Simulation summary

We ran r²SCAN+rVV10 on the reaction C3H9Si* + H2 → C3H10Si + H* at a full inhibitor layer of hexamethyldisilazane (bound by SiMe3(NHSiMe3) + H* → SiC3H9* + SiC3H11N; 0.7 per nm²) on methylated amorphous SiO2 (a model of SiOCH), with 2.8 Si-CH3 and 1.4 OH per nm² (1.45 nm² cell) (remark: one patch of a glass that a learned potential made; the slab may have a lower form) and found that its Bader charge of the reacting O atom at the transition state is -1.56 e and its Bader charge of the reacting Si atom at the transition state is 2.95 e.

When the reaction O-H* + PH3 → O-PH2* + H2 on amorphous Al2O3 surface bearing 7.2 OH groups per nm² (surface cell area 1.11 nm²) is calculated with r²SCAN+rVV10 (remark: one patch of a glass that a learned potential made; other bonds change too; the slab has a lower form), the Bader charge of the reacting O atom at the transition state is -1.45 e and the Bader charge of the reacting P atom at the transition state is 1.59 e.

We ran r²SCAN+rVV10 on the reaction O-H* + HfCp2Cl2 → O-Hf(C5H5)2Cl* + HCl (HfCp2Cl2 = dichlorobis(cyclopentadienyl)hafnium) at a full inhibitor layer of (dimethylamino)trimethylsilane (bound by SiMe3(NMe2) + H* → SiC3H9* + C2H7N; 2.5 per nm²) on amorphous HfO2 surface bearing 6.7 OH groups per nm² (surface cell area 1.19 nm²) (remark: one patch of a glass that a learned potential made) and found that its Bader charge of the reacting O atom at the transition state is -1.25 e, its Bader charge of the reacting H atom at the transition state is 0.57 e, its Bader charge of the reacting Hf atom at the transition state is 2.26 e and its Bader charge of the reacting Cl atom at the transition state is -0.69 e.